Simulation summary

Formula; System; Method; Remark; Segregation energy from an interstitial site in bulk Mo (negative if bound) (most stable site) [eV]
C at the Σ3 (112)[1-10] symmetric tilt grain boundary of bcc Mo; 0.73 nm² per solute atom; PBEsol; the same calculation in r2SCAN missed its lab check; -1.33
C at the Mo(110)/TiN(001) coincidence interface; A = 0.84 nm² per solute, coincidence lattice of 12:10 surface meshes, azimuthal rotation 26.2°, TiN strained by -1.9% and -4.1%; RPBE; "not checked against measurements; an idealized interface, with no sites tried inside the TiN"; -2.40